{"formula": "Pb2Ge3C", "sg": "Cm, monoclinic", "xc": "r²SCAN", "cell length a [angstrom]": 13.43, "unit-cell parameter b [angstrom]": 4.050, "unit cell dimension c [angstrom]": 5.846, "calculated density [g/cc]": 7.428, "mean distance to the closest neighbouring atom [angstrom]": 2.269, "conventional unit cell angle β [degrees]": 115.0}